Simulation summary

Formula, Symmetry, System, Functional, Remark, E_form [eV]
Ta3Ti2VC6, P-1, "neutral H interstitial, 24-atom cell, from the pure elements", r2SCAN+SOC, doubtful: it includes the strain energy of another functional's geometry, 1.31
Zr2AuZn, I4/mmm, "neutral Zn vacancy (VZn), pure-element reservoirs, 32-atom supercell", hybrid DFT (HSE06), doubtful: it includes the strain energy of another functional's geometry, 1.97
ordered CdS0.125Se0.125Te0.75, Cm, "neutral Cd on the Te site (CdTe) (site 6 of 6), pure-element reservoirs, 32-atom supercell", hybrid DFT (HSE06), doubtful: it includes the strain energy of another functional's geometry, 3.34
body-centered tetragonal niobium dioxide, I4_1/a, "neutral O vacancy (VO) (site 4 of 4), 48-atom simulation cell, Nb-rich chemical potentials", PET-MAD-S 1.6 (machine-learned potential), -, 2.24
Ba2Au5Ge3, P-4m2, "neutral Au-on-Ge antisite (4-fold site), 30-atom cell, from the pure elements", PET-MAD-S 1.6 (machine-learned potential), -, -0.62
ordered La7In0.5Al0.5, P4/mmm, "neutral In interstitial (In_i), pure-element reservoirs, 32-atom supercell", r2SCAN+SOC, doubtful: it includes the strain energy of another functional's geometry, -0.41
Pb5SnS2Te4, Pm, "neutral Pb-on-Te antisite (site 3 of 4), 24-atom cell, from the pure elements", optB88-vdW, doubtful: it includes the strain energy of another functional's geometry, 2.37
ordered Zr0.5Ti0.5Se1.5Te0.5, Pm, "neutral Te on the Ti site (TeTi) (next to 6 Se), pure-element reservoirs, 24-atom supercell", PET-MAD-S 1.6 (machine-learned potential), doubtful: it includes the strain energy of another functional's geometry, 4.37
Cs2GeAs2, Ibam, "neutral Ge on the As site (GeAs), pure-element reservoirs, 30-atom supercell", r2SCAN+rVV10, doubtful: it includes the strain energy of another functional's geometry, 1.29
ordered Mg0.25Cd0.125Zn0.625O, P3m1, "neutral Cd on the Mg site (CdMg) (site 2 of 2), pure-element reservoirs, 48-atom supercell", MS-PBEl, doubtful: it includes the strain energy of another functional's geometry, 3.77
Mg13Co, C2/m, "neutral Mg vacancy (VMg) (site 1 of 5), 28-atom simulation cell, Mg-rich chemical potentials", r2SCAN-L, doubtful: it includes the strain energy of another functional's geometry, 0.91
ordered InAs0.5Sb0.5, P1, "neutral Sb vacancy (VSb) (site 2 of 2), pure-element reservoirs, 32-atom supercell", WC, doubtful: it includes the strain energy of another functional's geometry, 2.23